First-principles data

Compound  Theory  Remark  Segregation energy from its most stable site in bulk Ru (negative if bound) [eV]
grain-boundary diffusion of Co along the (11-21)[1-100] symmetric tilt boundary of hcp Ru  DFT (PBEsol)  the same calculation in r2SCAN missed its lab check  -0.25